crystal, symmetry, theory, remark, "residual resistivity per at.% of excess Y (dilute limit, with Si vacancy as the compensating defect) [μΩ cm]"
YSi, "Cmcm, #63", RPBE + defect scattering theory, not checked against measurements; it's magnetic in only some functionals, 139